amorphous SiO2 with 4.1 OH per nm², reaction [C2H3O2]* + Ru(PhEt)(Et-chd) → [C2H3O2]Ru(PhEt)* + Et-chd (Ru(PhEt)(Et-chd) = (1-ethyl-1,4-cyclohexadiene)(ethylbenzene)ruthenium) at a full inhibitor layer of acetic acid (bound by AcOH + OH* → C2H3O2* + H2O; 3.4 per nm²), less one molecule per cell,, 1.45 nm² cell, gas at 10 Pa by transition-state theory on optB88-vdW//r2SCAN+rVV10 (remark: not checked against measurements; crowded by its periodic images; from a constrained structure, not a true saddle; one patch of a glass that a learned potential made; the products lie above the transition state; the slab has a lower form; with estimated vibrations) => log10 of the site-normalized net reaction rate in s⁻¹ at 150 °C, with competing channels neglected -19.7, log10 of the site-normalized net reaction rate in s⁻¹ at 250 °C, with competing channels neglected -16.2, log10 of the site-normalized net reaction rate in s⁻¹ at 350 °C, with competing channels neglected -13.9